Calculated properties

r²SCAN+rVV10 gives an unsupported (01-11)-oriented slab of 6 cation layers from the P-3m1 hexagonal polymorph of La2O3 (3 exchanges of one O for 2 F on each face per 55 Å² cell, 2×1 supercell, hkl referred to 3.9 × 3.9 × 6.1 Å) (remark: not checked against measurements) a diagonal component of the surface stress tensor along the 7.86 Å cell edge (tension positive) of -0.44 N/m, a surface stress τ transverse to the 7.86 Å unit-cell edge (τ > 0 tensile) of 0.82 N/m and a magnitude of the shear component of the surface stress along the 7.86 Å axis of 0.04 N/m.